First-principles data

A substitutional calcium impurity at the rubidium site (10-fold site) in Rb<sub>5</sub>CoTeO<sub>2</sub> [P4/mmm, #123] (substituted fraction x = 1/20) was studied in r²SCAN (remark: doubtful: the moment doesn't fit the electron count, so bands are partly filled on this k-mesh), where its M<sub>tot</sub> per cell equals 8.5 μB and its largest single-site spin moment (m<sub>max</sub>) equals 1.779 μB.
Within GGA-PBEsol, a substitutional arsenic impurity at the selenium site in Bi<sub>2</sub>S<sub>2</sub>Se [Immm, #71] (x_As = 11.1%) is found to have a M<sub>tot</sub> per cell of 0.997 μB and a largest single-site spin moment (m<sub>max</sub>) of 0.365 μB.